Formula; Symmetry; Case; Theory; Remark; Theoretical energy gap [eV]
rhombohedral Rh2ZnSn4; R-3m, No. 166; (10-11) surface plane, 3.7 Å film; HSE12s; -; 0.00
HfIrCoIn; Imm2; -; vdW-DF2; -; 0.00
hexagonal FeCoSi; P-62m, No. 189; (10-10) surface plane, 15.2 Å film; DFT (r2SCAN); -; 0.00
perovskite GdVO3; -; -; hybrid DFT (HSE06); "not the ground state; doubtful"; 2.00